First-principles data

[r²SCAN+rVV10] MgBi2 in C2/m: D_calc = 8.55 g/cm3, decomposition energy ΔE_d (compound minus competing phases) = 125 meV/atom, E_coh = 2.35 eV atom⁻¹, density of states at the Fermi level = 0.40 per eV per atom
[HSE06] K3GaSb2 in Ibam: calculated electronic band gap = 1.26 eV
[r2SCAN] HfZrO4 in P-4m2: E_f = -3.76 eV atom⁻¹
[r2SCAN] ZrPb2 in P6222, (10-13) slab (remark: perhaps lowered by a distortion): surface formation energy = 0.83 J m-2
[r2SCAN] Ir3Be2Si in P-3m1: mean atomic volume = 11.5 Å³ per atom
[r2SCAN] B6AsN4 in P3: magnetic moment = 0.00 μB/atom
[r²SCAN+rVV10] TaTe in P4/nmm: E_f = -0.14 eV atom⁻¹
[r2SCAN] Pd4GeP in Pnma: mean atomic volume = 14.7 Å³ per atom
[r2SCAN] GaSnSbO6 in P42nm, (1 1 0) slab: surface formation energy = 1.29 J m-2
[G₀W₀@r²SCAN] NaCaP in P-62m: minimum direct G0W0 band gap (r2SCAN starting point) = 2.59 eV, offset of the smallest direct gap above the band gap in G0W0 starting from r2SCAN = 0.00 eV
[r2SCAN] YHfAg6 in P4mm, (1 1 0) slab: surface formation energy = 1.05 J m-2
[r2SCAN] UB6O12 in R-3: calculated electronic band gap = 2.28 eV
[the study of a defect (r²SCAN+rVV10, against HSE06's band edges, with one trapped carrier's self-interaction removed)] Al3SbBr6 in P63, Zn_Al: ΔH_f of the defect at E_F = E_VBM + E_g/2 in its most favorable growth limit = 0.10 eV
[r²SCAN+rVV10] Li4ZnGe2Te3S4 in C2: magnetic moment = 0.00 μB/atom
[r²SCAN+rVV10] BaIn2Al2 in I4/mmm, (0 0 1) slab: surface formation energy = 1.11 J m-2
[r²SCAN+rVV10] (N2O)(SO2F2)2 in P1, (0 1 0) slab: surface formation energy = 0.11 J m-2
[PBEsol] NaCu4Cd7 in P4/mbm, (101) surface: surface formation energy = 0.76 J m-2
[r²SCAN+rVV10] LuCdAsSe in Pnma: D_calc = 7.52 g/cm3, decomposition energy ΔE_d (compound minus competing phases) = 53 meV/atom, E_coh = 4.09 eV atom⁻¹
[r2SCAN] Lu3SiC in Cmcm, He_i: Δμ_tot of the cell upon incorporation of a single He atom = -0.50 μ_B
[r2SCAN] Ti4Ge2C3 in R-3m: E_f = -0.81 eV atom⁻¹
[r²SCAN+rVV10] CsSc20S22 in Pmm2: E_f = -2.12 eV atom⁻¹
[HSEsol] MgHgO2 in R-3m: magnetic moment = 0.00 μB/atom
[r2SCAN] NaLiLa4Co2O12 in R-3: bulk modulus K = 129 GPa
[r²SCAN+rVV10] Cs3Bi2Ta3O12 in C2/m: D_calc = 6.43 g/cm3, E_coh = 5.78 eV atom⁻¹
[r2SCAN] W6Re2AuC7 in P-6m2: E_f = -0.07 eV atom⁻¹
[r2SCAN] GaReO5 in I-4: mean specific surface energy of the Wulff polyhedron = 0.27 J m-2, dominant facet family's share of the equilibrium crystal shape (ECS) area = 69 %, ECS flatness = 1.29, elongation ratio of the Wulff shape = 1, sphericity of the Wulff shape = 0.90, E_f of a 5 nm nanoparticle = -1.710 eV atom⁻¹
[r2SCAN] MgHf2N3 in Pnma, (203) surface: work function φ = 2.06 eV
[r2SCAN] Cs2Rb in P42/mnm: D_calc = 1.70 g/cm3, decomposition energy ΔE_d (compound minus competing phases) = 17 meV/atom, E_coh = 0.70 eV atom⁻¹, density of states at the Fermi level = 1.05 per eV per atom
[r²SCAN+rVV10] ZnBe3Te4 in P3m1: modulus of elasticity in shear = 36 GPa, elastic modulus (E) = 89 GPa
[r²SCAN+rVV10] Sc5Te4Se4 in C2/m: modulus of elasticity in shear = 24 GPa, elastic modulus (E) = 63 GPa
[r2SCAN] CsThRu4As4 in P4/mmm: modulus of elasticity in shear = 41 GPa, elastic modulus (E) = 104 GPa
[r2SCAN] CaY2O4 in Fd-3m: self-trapped hole (STH) level above E_v = 1.36 eV, STH binding energy = 0.48 eV